| Formula | Symmetry | Case | Method | Remark | Result |
|---|---|---|---|---|---|
| gaseous ZnMeI | - | name: iodo(methyl)zinc | PBE0-D3(BJ)//ωB97X-D3(BJ) | not checked against measurements; probably a little low, as the bonds to iodine come out too short | vertical electron detachment energy of the anion 1.41 eV |
| epsilon-CoSi | - | P<sub>Co</sub> | PBEsol | not checked against measurements | lowest principal elastic dipole moment (positive sign: defect expands the lattice) 4.8 eV; intermediate principal elastic dipole component (sign convention: positive = expansive) 10.5 eV; largest principal value of the elastic dipole tensor (positive for lattice expansion) 18.5 eV |
| RuO<sub>2</sub> adsorbed on the Ru(10-11) surface | - | - | detailed balance with unit sticking on r²SCAN+rVV10//rev-vdW-DF2 | the same calculation in rev-vdW-DF2 missed its lab check on binding energies | log10 of the desorption rate constant in s⁻¹ at 200 °C -53.5; log10 of the desorption rate constant in s⁻¹ at 300 °C -41.0; log10 of the desorption rate constant in s⁻¹ at 400 °C -32.3 |
| HF-mediated Si–O bond scission in the SiO<sub>2</sub> model cluster Si(OSiH<sub>3</sub>)<sub>3</sub>-OH in water | - | with 3 extra explicit water molecules and 1 M etchant, via an associative route | LC-ωPBE-D3(BJ)/SMD//B3LYP-D4 | this method missed its lab check | free energy of the product complex with respect to the isolated reactants at 25 °C 17.9 kJ/mol |
| diamond cubic Si | - | Fe<sub>i</sub>-Sn<sub>Si</sub> associate, charge state +1, total spin 3/2, approximate point group C2v | HSE06 | - | total spin-up minus spin-down population of the Fe atoms 2.77 electrons; total spin-up minus spin-down population of the Si atoms 0.18 electrons; total spin-up minus spin-down population of the Sn atoms 0.04 electrons |
| GaInZnO<sub>4</sub> | R3m | Fe<sub>Zn</sub>, ordered structure, charge state +1, 5 unpaired electrons, free-carrier scattering neglected, defect concentration 1 × 10²⁰ cm⁻³ | HSE06 (partly with r²SCAN force constants) + T-matrix and Boltzmann transport | the same calculation in r2SCAN missed its lab check on dopants that give free carriers; the defect's scattering is probably a little low; leaves out scattering by the defect's spin or reorientation; the real, disordered material conducts heat much less well | lattice thermal conductivity perpendicular to the c axis at 300 K 27.0 W/(m·K); c-axis lattice thermal conductivity κ<sub>L</sub> at 300 K 19.1 W/(m·K) |
| amorphous In-Ga-Zn oxide (In:Ga:Zn = 1:3:2) | - | Ga atom (bonded to 4 O; to 5 O without the defect; 2.24 Å from the defect) at an O vacancy holding one H (charge +1; as H on metal; the missing O was bonded to 3 Ga and 1 Zn; nearest metals Ga at 1.8 Å, Ga at 2.2 Å, Ga at 2.3 Å, Zn at 2.3 Å and Ga at 2.9 Å) | r2SCAN | such values missed their lab check; a learned potential made the glass | nuclear quadrupole coupling constant C_Q of ⁷¹Ga -19.1 MHz; quadrupole asymmetry parameter η 0.81 |
| ordered Hf<sub>0.5</sub>Zr<sub>0.5</sub>O<sub>2</sub> | Pc | V<sub>Zr</sub>, net spin moment: 0 μB for charge -2, 1 μB for charge -3, metastable defect configuration for charge -2 | HISS | a lower electronic state was found; one charge is never the lowest (negative U); such values missed their lab check | Franck–Condon relaxation energy in charge state -2 after a vertical transition from charge state -3 3.15 eV |
| aqueous half-reaction [Fe(C6H5O7)(H2O)3] + e⁻ ⇌ [Fe(C6H5O7)(H2O)3]⁻ | - | ligand, in any protonation state: citrate | ωB97M-V/SMD//B3LYP-D4 with no outer waters and a literature proton hydration energy | this method missed its lab check; the method's mean absolute error on like measurements is 0.49 V | E° vs SHE 0.77 V |
| w-AlN | - | Ba<sub>Al</sub> | DD-RSH-CAM | - | nearest-neighbor Ba-N distance (charge state +2) 2.35 angstrom; Ba dopant offset from the lattice site at q = +2 0.14 angstrom; nearest-neighbor Ba-N distance (charge state +1) 2.34 angstrom; Ba dopant offset from the lattice site at q = +1 0.18 angstrom; nearest-neighbor Ba-N distance (charge state 0) 2.35 angstrom; Ba dopant offset from the lattice site at q = 0 0.17 angstrom |
| Sc-Ta co-doped m-ZrO<sub>2</sub> (P21/c), 12.5 cat% Sc and 12.5 cat% Ta | - | fully relaxed Zr<sub>24</sub>Sc<sub>4</sub>Ta<sub>4</sub>O<sub>64</sub> supercell, one special quasi-random structure | LDA | not checked against measurements | shortest pseudocubic lattice parameter 5.051 angstrom; median of the three pseudocubic lattice parameters 5.151 angstrom; longest pseudocubic axis 5.208 angstrom |
| gaseous AlClI | - | name: chloroiodoaluminium | ωB97M-V without VV10//ωB97X-D3(BJ) | - | magnitude of the dipole moment 1.48 D |
| Ga-Gd co-doped wurtzite AlN with 8.33% Ga and 8.33% Gd on the cation sites | - | unstressed single-domain crystal, disorder represented by a single Al<sub>40</sub>Ga<sub>4</sub>Gd<sub>4</sub>N<sub>48</sub> quasirandom cell | r²SCAN+rVV10 | not checked against measurements | elastic stiffness coefficient c11 (Voigt notation) 349 GPa; elastic stiffness coefficient c12 (Voigt notation) 138 GPa; elastic stiffness coefficient c13 (Voigt notation) 112 GPa; elastic stiffness coefficient c33 (Voigt notation) 338 GPa; elastic stiffness coefficient c44 (Voigt notation) 99 GPa |
| sphalerite-type AlN with Mg and Zr occupying 16.7% and 16.7% of the cation sublattice, respectively | - | fully relaxed Al<sub>32</sub>Mg<sub>8</sub>Zr<sub>8</sub>N<sub>48</sub> supercell, one special quasi-random structure | r²SCAN+rVV10 | - | effective coordination number (ECN) of N 3.8; mean bond length at N sites 1.946 angstrom |
| bare Mo(110) | - | reaction ZnEt* → Zn* + Et* (further dissociation; following ZnEt2 → ZnEt* + Et*; the grafted Zn is bonded to three Mo of the surface), 1.12 nm² cell | RPBE//r²SCAN+rVV10 | not checked against measurements | net energy change on reaction, ΔE 0.08 eV; ΔE to the best-site product found -0.08 eV |
| amorphous SiO<sub>2</sub> with 4.1×10¹⁴ OH/cm² | - | MoCl5 adsorbed on a full inhibitor layer of butyltrihydroxysilane (bound by Si(nBu)(OH)3 + H* → SiC4H11O2* + H2O; 2.8 per nm²), cell footprint 1.45 nm² | rev-vdW-DF2//r²SCAN+rVV10 | not checked against measurements; one patch of a glass that a learned potential made; the slab has a lower form | non-dissociative adsorption energy (negative if bound) -0.92 eV |
| gas-phase dissociative electron attachment e⁻ + Si(iPr)F2 → SiF2 + iPr⁻ | - | - | CCSD(T)//ωB97X-D3(BJ) | not checked against measurements | reaction threshold energy from thermochemistry at 0 K 1.70 eV |
| amorphous Zr<sub>2</sub>Al<sub>2</sub>O<sub>7</sub> network | - | reaction Al-O + NH3 → Al-NH2 + H-O of one molecule with one Al-O bond, single site chosen for a low-energy product: bond length 1.79 Å, Al under attack bound to 4 O, departing O bound to 2 Al and 1 Zr with angles of 112° and 135° to that bond | transition-state theory on r²SCAN+rVV10 | not checked against measurements; a learned potential made the glass; other bonds change too; the search is unsure in glasses with a metal; includes the molecule's move from another atom, where it may react more easily; rough, as the saddle's unstable mode wasn't resolved; the attacked bond doesn't fully break; no tunnelling or back reaction | log10 rate coefficient (s⁻¹, molecule already at the bond, 400 °C) 6.7; log10 rate coefficient (s⁻¹, molecule already at the bond, 900 °C) 9.7 |
| amorphous In-Ga-Zn oxide (In:Ga:Zn = 2:1:3) | - | In atom (bonded to 5 O; to 6 O without the defect; 3.77 Å from the defect) at an O vacancy holding one H (charge -1; as H on metal; the missing O was bonded to 1 In and 2 Zn; nearest metals Zn at 1.9 Å, Zn at 2.2 Å, In at 2.4 Å, In at 2.8 Å and Zn at 3.1 Å) | r2SCAN | such values missed their lab check, which had only other elements; a learned potential made the glass; it may ionize in a larger cell; metals trap two of the electrons, and in HSE06 such forms are almost never as stable as charge +1 | quadrupole coupling constant C_Q of ¹¹⁵In -212 MHz; quadrupole asymmetry parameter η 0.81 |
| one H atom on free-standing monolayer h-BN with a divacancy | - | - | rev-vdW-DF2 on r²SCAN+rVV10 geometries | barely checked against measurements | adsorption energy E<sub>ads</sub> at the most favourable site (referenced to the free atom, positive means bound) 4.55 eV; energy relative to ½ H2 (at its deepest site) -2.13 eV; energy relative to an adatom on the pristine sheet (at its deepest site) -4.48 eV |
| CH<sub>3</sub> adsorption complex on clean Ir(111) | - | undissociated, 0.98 molecules/nm² | r²SCAN+rVV10 | this method missed its lab check | E<sub>ads</sub> (negative for stable adsorption) -2.07 eV |
| Pca2_1 HfO<sub>2</sub> (001) slab in vacuum (6 cation layers) | - | polar c axis, bare surfaces, positive and negative faces defined by the polarization before relaxation | PBEsol on r²SCAN+rVV10 geometries | not checked against measurements | bulk energy difference ΔE, parent phase minus monoclinic (P21/c) phase 60.0 meV per cation |
| homogeneous gas-phase protolytic reaction between NbF<sub>5</sub> and HCOOH producing Nb(HCOO)F<sub>4</sub> and HF | - | - | CCSD(T)//ωB97X-D3(BJ) | the same calculation in ωB97M-V missed its lab check on transition metals' reaction enthalpies | reaction enthalpy ΔH<sub>r</sub> (298 K) -4.2 kJ/mol |
| free-standing graphene sheet with one Br atom on it and a V<sub>6</sub> pore (one missing hexagon) whose 6 edge atoms are replaced by N | - | at its landing site | rev-vdW-DF2 on r²SCAN+rVV10 geometries | - | total magnetic moment 1 μB |
| Ir2P | Fm-3m | averaged over orientations, single crystal with fully diffuse surfaces | r²SCAN + a Boltzmann size-effect model | not checked against measurements; its bulk resistivity comes from a calculation that missed its lab check; the lattice has imaginary phonons at 295 K in one or more functionals | film resistivity ρ at t = 5 nm, T = 295 K 11.9 μΩ-cm; film resistivity ρ at t = 10 nm, T = 295 K 8.12 μΩ-cm; film resistivity ρ at t = 20 nm, T = 295 K 6.00 μΩ-cm; film resistivity ρ at t = 50 nm, T = 295 K 4.62 μΩ-cm |
| dipolar dissociation (DD) channel e⁻ + BF(NH<sub>2</sub>) → [NH<sub>2</sub>]⁻ + [BF]⁺ + e⁻ (gas phase) | - | - | ωB97M-V//ωB97X-D3(BJ) | not checked against measurements | reaction threshold energy from thermochemistry at 0 K 13.68 eV |
| wurtzite GaN with Lu on 8.33% of the cation sites | - | (0001) film at -1% biaxial strain, one quasi-random Ga44Lu4N48 cell | LDA | not checked against measurements | longitudinal acoustic velocity along c (open circuit) 7.42 km/s |
| β-Si<sub>3</sub>N<sub>4</sub> | P6<sub>3</sub>/m | Zn<sub>i</sub> | DD-RSH-CAM | a lower state may be missing; this method missed its lab check | q<sub>max</sub> (stable charge states) 2 e |
| amorphous SiBCN network in which 8% of the atoms are hydrogen (simulation cell Si<sub>28</sub>B<sub>24</sub>N<sub>54</sub>C<sub>8</sub>H<sub>10</sub>) | - | reaction Si-N + HF → Si-F + H-N of one molecule with one Si-N bond, for a single 1.8 Å bond selected for its low transition-state energy, attacked Si coordinated by 3 N and 1 C, leaving N by 3 Si at 100° and 107° to that bond | transition-state theory on r²SCAN+rVV10 | not checked against measurements; the glass is a bond-switching model; this glass's gap and easiest reactions may be those of defects; may be several orders of magnitude too high; the attacked bond doesn't fully break; no tunnelling or back reaction | log10 rate coefficient (s⁻¹, molecule already at the bond, 25 °C) 2.5; log10 per-bond rate (s⁻¹, equilibrated with 1 bar of gas, 25 °C) 2.5 |
| SiGe (F-43m) with Al replacing 3.7% of the Si atoms (8.7×10²⁰ cm⁻³) | - | ordered alloy supercell, periodic charge-neutral doping, pristine r2SCAN lattice constants, SOC not included | TASK on r²SCAN geometries | the same calculation in HSE06 missed its lab check | hole optical effective mass 0.308 m_e; unscreened plasma frequency 1.97 eV |
| surface vacancy V_Al on Al/Cu-terminated CuAl(001) (C2/m phase) | - | lowest-energy termination of the ideal cut, indices refer to the β = 125° cell | r2SCAN | not checked against measurements; its lowest form is Cu vacancy plus Cu on Al's site | hop-rate prefactor along [0-10] (Vineyard, harmonic approximation) 29 THz; abs(ν‡), imaginary mode at the transition state, along [0-10] 1.6 THz |
| a parallel bilayer of CdBr2 on InSe in AbbA BcA stacking | - | sites lettered from the bottom, anions in capitals, strained to a common lattice | r²SCAN+rVV10 | not checked against measurements | d<sub>int</sub> (distance between the layers' facing atomic planes) 3.187 angstrom; potential step (top vacuum minus bottom vacuum) 73.4 mV; frequency of the shearing vibration between rigid layers 12.6 cm-1; layer-breathing phonon frequency with the layers treated as rigid 24.6 cm-1; transferred electron density Δn (bottom layer → top layer) -1.67 ×10¹² cm⁻² |